Simulation summary

Within r2SCAN on r2SCAN+rVV10 geometries, a surface Cu atom (bonded to 9 Cu, and to Mo of the adsorbate; 0.2 Å below the adsorbate-free surface's top heavy atom) beside intact adsorbed MoO2Cl2 on pristine copper (111) substrate (coverage 1.14 per nm²) (remark: partly dissociated, with a bond stretched by over 18%; at best metastable, as a reacted form is lower) is found to have a Bader charge on Cu in the ground state of -0.18 e and a Cu Bader charge (core-hole state, incl. hole charge) of 0.31 e.